First-principles data

Formula	Space group	Case	Theory	Remark	Result
tetragonal AlZn₃Rh₄	#139	-	WC	-	density of states within about 0.2 eV of the Fermi energy 0.416 states/eV per atom
trigonal Al₂BaC₂	#164	-	r2SCAN+SOC	-	density of states within about 0.2 eV of the Fermi energy 0.169 states/eV per atom
Cr2Co	Fd-3m	-	PBEsol	-	density of states within about 0.2 eV of the Fermi energy 1.079 states/eV per atom
tetragonal GaAgZr₄	#97	-	PBEsol	-	density of states within about 0.2 eV of the Fermi energy 1.093 states/eV per atom; G_Hill 33.51 GPa; Young's modulus (Voigt–Reuss–Hill average) 91.69 GPa; C11 161.3 GPa; C12 86.40 GPa; C13 96.23 GPa
tetragonal Co₂ZrBa	#123	-	HSE12s	-	density of states within about 0.2 eV of the Fermi energy 0.740 states/eV per atom; spin polarisation in the vicinity of the Fermi level 9.72 %; maximum local spin moment 1.900 Bohr magnetons
tetragonal MoNbN	#129	+2% biaxial strain in the (001) plane	BLYP	-	density of states within about 0.2 eV of the Fermi energy 0.390 states/eV per atom; E_strain 17.41 meV per atom; avg. in-plane stress (+ = tension) 9.774 GPa
rhombohedral AlZn₂Ca	#166	on the lattice of CaCu2Al	HSE06	-	density of states within about 0.2 eV of the Fermi energy 0.345 states/eV per atom; Fermi velocity averaged over the Fermi surface 8.285 10⁵ m/s
hexagonal Ti₂MgC	#194	-	PBEsol	-	density of states within about 0.2 eV of the Fermi energy 0.763 states/eV per atom; G_Hill 33.89 GPa; Young's modulus (Voigt–Reuss–Hill average) 91.48 GPa; C11 233.1 GPa; C12 76.34 GPa; C13 31.25 GPa
Zr6NiGa2	P-62m	at 2 GPa	OFR2	-	density of states within about 0.2 eV of the Fermi energy 1.103 states/eV per atom
trigonal AgAu₂In₂	#164	-	mBEEF	-	density of states within about 0.2 eV of the Fermi energy 0.244 states/eV per atom
trigonal Bi₂CoO₆	#162	+2.4% uniaxial strain along [0001], other dimensions held	LDA+U	-	density of states within about 0.2 eV of the Fermi energy 0.189 states/eV per atom; spin polarisation in the vicinity of the Fermi level -94.08 %; maximum local spin moment 2.671 Bohr magnetons
ScCdGa	P-6m2	on the lattice of ScAgGa	r2SCAN	-	density of states within about 0.2 eV of the Fermi energy 0.591 states/eV per atom; Fermi velocity averaged over the Fermi surface 5.058 10⁵ m/s; unscreened plasma energy averaged over polarisation directions 4.923 eV; Drude plasma frequency for light polarized in the basal plane 4.582 eV; c-axis Drude plasma frequency 5.543 eV; directionally averaged resistivity–mean free path product 11.95 10⁻¹⁶ Ω m²
tetragonal GaNi₂Ti₃	#123	-	HSE06	-	density of states within about 0.2 eV of the Fermi energy 0.648 states/eV per atom
tetragonal InSrBa₂	#123	-	rev-vdW-DF2	-	density of states within about 0.2 eV of the Fermi energy 0.997 states/eV per atom; Fermi velocity averaged over the Fermi surface 2.683 10⁵ m/s; G_Hill 9.05 GPa; Young's modulus (Voigt–Reuss–Hill average) 22.34 GPa; C11 26.61 GPa; C12 7.86 GPa
tetragonal CuScHf	#107	on the lattice of HfTiCu	PBEsol	-	density of states within about 0.2 eV of the Fermi energy 1.266 states/eV per atom; Fermi velocity averaged over the Fermi surface 2.247 10⁵ m/s; unscreened plasma energy averaged over polarisation directions 3.629 eV; Drude plasma frequency for light polarized in the basal plane 4.132 eV; c-axis Drude plasma frequency 2.318 eV; directionally averaged resistivity–mean free path product 10.58 10⁻¹⁶ Ω m²
Nb2TaMo3	Cmm2	-	revTPSS	-	density of states within about 0.2 eV of the Fermi energy 0.732 states/eV per atom
orthorhombic Nb₂Hf₂C₃N	#47	-	LDA (VWN)	-	density of states within about 0.2 eV of the Fermi energy 0.245 states/eV per atom
tetragonal Ga₄AuRu₂	#139	-	BEEF-vdW	-	density of states within about 0.2 eV of the Fermi energy 0.570 states/eV per atom
monoclinic Ni₂W₃	#12	-	LDA	-	density of states within about 0.2 eV of the Fermi energy 0.505 states/eV per atom
hexagonal AlTi₂	#189	-	r2SCAN	-	density of states within about 0.2 eV of the Fermi energy 0.583 states/eV per atom; unscreened plasma energy averaged over polarisation directions 2.584 eV; Drude plasma frequency for light polarized in the basal plane 2.665 eV; c-axis Drude plasma frequency 2.415 eV; directionally averaged resistivity–mean free path product 22.05 10⁻¹⁶ Ω m²; ρλ perpendicular to the c-axis 23.64 10⁻¹⁶ Ω m²
orthorhombic Al₄N₃As	#25	-	LDA	-	density of states within about 0.2 eV of the Fermi energy 0.102 states/eV per atom
trigonal TiCu₂P₂	#164	-	PBEsol	-	density of states within about 0.2 eV of the Fermi energy 0.206 states/eV per atom; G_Hill 67.45 GPa; Young's modulus (Voigt–Reuss–Hill average) 175.3 GPa; C11 242.9 GPa; C12 99.30 GPa; C13 100.7 GPa
antiperovskite Sc3InN	Pm-3m	-1% uniaxial strain along [111]	r2SCAN+D3(BJ)	-	density of states within about 0.2 eV of the Fermi energy 0.461 states/eV per atom; E_strain 1.228 meV per atom; longitudinal stress in uniaxial tension (+) or compression (−) -2.279 GPa
LaZn2Al2	P4/mmm	on the lattice of SrZn2Al2	optPBE-vdW	-	density of states within about 0.2 eV of the Fermi energy 0.304 states/eV per atom
tetragonal NbWSi₂	#99	-	HSE06	-	density of states within about 0.2 eV of the Fermi energy 0.310 states/eV per atom; Fermi velocity averaged over the Fermi surface 5.198 10⁵ m/s
trigonal GaTaHfC	#164	-	PBEsol	-	density of states within about 0.2 eV of the Fermi energy 0.279 states/eV per atom; G_Hill 119.8 GPa; Young's modulus (Voigt–Reuss–Hill average) 293.0 GPa; C11 336.8 GPa; C12 91.48 GPa; C13 109.0 GPa
tetragonal GaCuHf₄	#97	-	LDA	-	density of states within about 0.2 eV of the Fermi energy 1.023 states/eV per atom
tetragonal SnNiCu₂	#123	-	WC	-	density of states within about 0.2 eV of the Fermi energy 0.435 states/eV per atom; Fermi velocity averaged over the Fermi surface 7.082 10⁵ m/s
orthorhombic WOF₃	#63	+2.4% biaxial strain in the (100) plane, other dimensions held	r2SCAN+rVV10	-	density of states within about 0.2 eV of the Fermi energy 0.741 states/eV per atom; E_strain 18.49 meV per atom; avg. in-plane stress (+ = tension) 9.394 GPa
trigonal TiWSi₃C₅	#156	-	r2SCAN+D3(BJ)-ATM+SOC	doubtful: the cell's symmetry or starting geometry may have kept it from a lower structure	density of states within about 0.2 eV of the Fermi energy 0.302 states/eV per atom
tetragonal Al₂Mg₆Sr	#123	-	r2SCAN	-	density of states within about 0.2 eV of the Fermi energy 0.356 states/eV per atom
Pt7Ni2	P-31m	-	r2SCAN	-	density of states within about 0.2 eV of the Fermi energy 0.872 states/eV per atom; spin polarisation in the vicinity of the Fermi level -27.26 %; maximum local spin moment 1.226 Bohr magnetons